DFT results

amorphous InGaZnO4 of low density (5.24 g/cm³), O atom (bonded to 1 In and 2 Ga; 3.07 Å from the defect) at an O vacancy (charge 0; the missing O was bonded to 1 In, 1 Ga and 1 Zn; nearest metals Ga at 1.4 Å, Zn at 1.8 Å, In at 2.2 Å, Zn at 3.0 Å and In at 3.5 Å) by HSE06 on r2SCAN geometries (remark: such values missed their lab check; a learned potential made the glass) => ¹⁷O C_Q 5.51 MHz
amorphous oxide of In and Ga in the atomic ratio 1:1, O atom (bonded to 3 Ga; 2.93 Å from the defect) at an O vacancy (charge +2; the missing O was bonded to 1 In and 2 Ga; nearest metals Ga at 2.3 Å, Ga at 2.3 Å, Ga at 2.6 Å, Ga at 2.8 Å and In at 3.1 Å) by LAK on r2SCAN geometries (remark: such values missed their lab check; a learned potential made the glass) => ¹⁷O C_Q 6.17 MHz
polar Pca2₁ phase of ZrO2 with 3.12 cat.% Sc and F on 1.56% of anion sites, all stresses relaxed to zero, one SQS model Zr31ScO63F, homogeneous (not domain-wall) switching with polar and spacer layers swapped by r2SCAN+rVV10 (remark: not checked against measurements; another path to the same state is lower) => polarization reversal barrier 111.5 meV per formula unit
AlMe3 adsorbed on bare AlN(10-10), coverage 1.08 per nm², intact by RPBE-D3//r2SCAN+rVV10 (remark: not checked against measurements; counts from the monomer, though the vapour can be largely dimers; at best metastable, as a reacted form is lower in r2SCAN+rVV10) => adsorption energy (negative if bound) -2.70 eV
copper (space group Fm-3m), P interstitial (P(i)), lowest-energy site, P referenced to PH3 with H2 as by-product by PBEsol on rescaled r2SCAN geometries (remark: not checked against measurements) => solution energy without ZPE correction 2.32 eV, energy of solution corrected for zero-point vibrations using r2SCAN frequencies 2.16 eV
α-cristobalite SiO2(101) with 4.9 single silanols per nm², reaction O-Zr(NMe2)3* + H → O-Zr(NMe2)2* + HNMe2 (ligand's removal by a hydrogen atom; following O-H* + Zr(NMe2)4 → O-Zr(NMe2)3* + HNMe2; the grafted Zr is bonded to one O and one OH of the surface), 1.63 nm² cell by r2SCAN+rVV10 (remark: not checked against measurements; a lower path may exist) => apparent activation energy (TS relative to the separated reactants) -0.46 eV
Si dangling bond backed by two C and one N near the nitrided SiO2/4H-SiC(11-20) interface, 0.6 Å into the 4H-SiC from interface 1, total charge 0, reaction: Si• + H2O → Si-OH + H by HISS + transition-state theory with a kT/h prefactor (remark: one path at one site in one model; an end point may not be fully relaxed; more than one step, with one saddle converged; not checked against measurements) => order of magnitude, log10(k/s⁻¹), of the forward rate with zero-point vibrational energy correction at 125 °C 2.5, order of magnitude, log10(k/s⁻¹), of the forward rate with zero-point vibrational energy correction at 400 °C 7.0, log10(k_reverse [s⁻¹]) at 125 °C, incl. ZPE 0.0, log10(k_reverse [s⁻¹]) at 400 °C, incl. ZPE 5.5
bare TiSi2 (001) substrate (C54 phase), C atom (bonded to 3 H and C; 3.4 Å above the adsorbate-free surface's top heavy atom) of intact adsorbed AlEt3, adsorption density 0.64 nm⁻² by r2SCAN ΔSCF on r2SCAN+rVV10 geometries (remark: its lab check passed, but had no case like this; the thin slab distorts; the surface is metastable, as it has a lower form) => Fermi-referenced C 1s XPS binding energy calibrated to a single measured peak 285.08 eV
gas-phase dissociation GeMe3(tBu) → GeMe2(tBu) + CH3 by PBE0-D3(BJ)//ωB97X-D3(BJ) (remark: not checked against measurements) => BDE at 0 K 3.33 eV
CsCl-type PdLu (space group Pm-3m), orientation-averaged, single crystal, diffuse surface scattering (p = 0) by r2SCAN + a Boltzmann size-effect model (remark: not checked against measurements; its bulk resistivity comes from a calculation that missed its lab check) => 295 K resistivity of a square nanowire, 5 nm × 5 nm cross-section 25.2 μΩ cm, 295 K resistivity of a square nanowire, 10 nm × 10 nm cross-section 16.2 μΩ cm, 295 K resistivity of a square nanowire, 20 nm × 20 nm cross-section 11.8 μΩ cm, 295 K resistivity of a square nanowire, 50 nm × 50 nm cross-section 9.23 μΩ cm
B1 magnesium monoxide, As-for-Mg substitution (AsMg), defects of charge +3, ignoring scattering from mobile carriers by HSE06 (partly with r2SCAN force constants) + T-matrix and Boltzmann transport (remark: the same calculation in r2SCAN missed its lab check on dopants that give free carriers; the defect's scattering is probably a little low) => threshold defect concentration (10% decrease in lattice thermal conductivity κ_lat, 300 K) 2.7e+19 per cm³, threshold defect concentration (50% decrease in lattice thermal conductivity κ_lat, 300 K) 4e+20 per cm³
amorphous oxide of In and Zn in the atomic ratio 1:3, Zn atom (neighbours O at 1.95, 1.97 and 2.07 Å; H at 1.71 Å; nearest metal Zn at 2.94 Å; 1.71 Å from the defect) at an O vacancy holding two H (charge 0; as two H on metals; the missing O was bonded to 3 In and 1 Zn; nearest metals In at 2.1 Å, Zn at 2.1 Å, In at 2.2 Å, In at 2.6 Å and Zn at 2.9 Å) by DFT (r2SCAN) (remark: not checked against measurements; a learned potential made the glass; with the core hole its sign may differ) => initial-state ΔBE(Zn 1s) vs. the Zn mean in the defect-free film 0.44 eV, defect-induced initial-state shift in the Zn 1s binding energy of the same atom 0.28 eV
atomic F adsorbed on bare hexagonal La2O3(0001), 0.83/nm² coverage by RPBE-D3//r2SCAN+rVV10 (remark: not checked against measurements) => adsorption energy (negative if bound) -2.78 eV, adsorption energy relative to ½ F2 -1.80 eV
a-InGaZnO (In:Ga:Zn = 3:1:2), O atom (bonded to 2 In and 2 Zn at 1.98 to 2.43 Å), quenched sample no. 6, free of defects by r2SCAN with semicore states (remark: such values missed their lab check; a learned potential made the glass) => ¹⁷O C_Q 3.82 MHz
aluminum adatom on the (210) face of fcc aluminum, bulk-terminated surface by RPBE (remark: the same calculation in r2SCAN missed its lab check; this ideal face wouldn't be stable in equilibrium) => migration energy E_m for motion along [001] 0.51 eV, E_m (⊥ [001]) 0.68 eV
ligand loss from W((CH3)3CN)(N(CH3)2)* to give W(N(CH3)2)* and (CH3)3CN* on W(110) by rev-vdW-DF2 (remark: this method puts whole depositions too far uphill) => reaction energy with each species adsorbed separately 0.12 eV
O vacancy with added S near the amorphous HfO2/amorphous InGaZn4O7 interface, within non-crystalline InGaZn4O7, 0.6 Å from interface no. 1 by HISS (remark: one site in one model; shallow levels aren't counted; includes a wider rearrangement of the stack) => q(E_F = E_VBM), a-InGaZn4O7 4 e, stable defect charge for the Fermi level at the bottom of the conduction band of amorphous InGaZn4O7 0.00 e
a-InGaZnO (In:Ga:Zn = 1:3:6), Zn atom (bonded to 4 O; 3.03 Å from the defect) at an O vacancy (charge +2; the missing O was bonded to 2 Ga and 1 Zn; nearest metals Ga at 1.8 Å, Zn at 2.0 Å, Ga at 2.7 Å, Zn at 3.0 Å and Zn at 3.5 Å) by DFT (r2SCAN) (remark: such values missed their lab check; a learned potential made the glass; includes a lasting rearrangement of the glass; the sign means little, as η is near 1) => ⁶⁷Zn quadrupole coupling C_Q (eQV_zz/h) -19.8 MHz, EFG asymmetry parameter η 0.92
cleavage of a bond to H in SiH3N(C(CH3)(NCH3))(CH3)* forming SiH2N(C(CH3)(NCH3))(CH3)* and H* on ruthenium (10-11) by harmonic transition-state theory on rev-vdW-DF2 (remark: this method missed its lab check on barriers; it probably has a faster way to split; no saddle, as the path falls straight to the products; a reactant or product has no intact minimum) => log10 of the reverse rate coefficient in s⁻¹ per surface site at 300 °C, for unit coverages of the reacting species 6.3
beta-trisilicon tetranitride, In-for-Si substitution (InSi), defects of charge -1 at 1 × 10²⁰ cm⁻³, no scattering by free electrons or holes by PBEsol (partly with r2SCAN force constants) + T-matrix and Boltzmann transport (remark: the same calculation in r2SCAN missed its lab check on dopants that give free carriers; the defect's scattering is probably a little low; may not be converged in the phonon mesh; this method makes the pure crystal's conductivity far too high) => κ_L (⊥ c, 300 K) 41.8 W m-1 K-1, phonon thermal conductivity parallel to the c-axis at T = 300 K 75.9 W m-1 K-1
unsupported 5-cation-layer (111) slab cleaved from ferroelectric o-Hf0.5Zr0.5O2 (Pca21), polarized along c, alternating planes of hafnium and zirconium, ion pairs added at 1 per 45 Å², F⁻ on the positive face and H⁺ on the negative face by r2SCAN+rVV10 (remark: not checked against measurements) => mean bond length of F bound to 1 cation (at the polarization's positive face) 1.98 Å, mean Bader charge of F bound to 1 cation (at the polarization's positive face) -0.75 e, average M–O_2c bond length on the positive polar face 2.00 angstrom, average Bader charge of O_2c on the P+ surface -1.24 e, average M–O_3c bond length on the positive polar face 2.17 angstrom, average Bader charge of O_3c on the P+ surface -1.33 e
amorphous In-Ga-Zn oxide (In:Ga:Zn = 4:2:3), nearest metal to an H on metal at an O vacancy holding one H (charge -1; with two electrons trapped on metals) by LAK ΔSCF on r2SCAN geometries (remark: not checked against measurements; a learned potential made the glass; some sites may ionize in a larger cell; some sites include a lasting rearrangement of the glass; most sites are probably less stable than at charge +1) => 1σ width of the Ga 2p core-level shift (CLS) distribution for the 5 sites where that species is Ga 0.12 eV
reaction HF + Ge(OH)3(OGeF3) → GeF4 + Ge(OH)4 in aqueous solution, 1 mol dm⁻³ in pure water, undissociated forms, no explicit solvent by DLPNO-CCSD(T)/CBS//B3LYP-D4 plus ωB97M-V/SMD solvation (remark: checked against only a few measurements; the continuum hydrates HF too weakly) => ΔG at 25 °C -4.1 kJ mol⁻¹
hydroxylated monoclinic ZrO2(-111), with 4.5 bridging OH per nm², C atom (bonded to H and 2 O, and to O of the surface) of intact adsorbed HCOOH, coverage 0.75 per nm² by HSE06 ΔSCF on r2SCAN+rVV10 geometries (remark: not checked against measurements; at best metastable, as a reacted form is lower; a bond of the surface opens) => C 1s core-level shift relative to C bonded to H and 2 O in gas-phase HCOOH -2.10 eV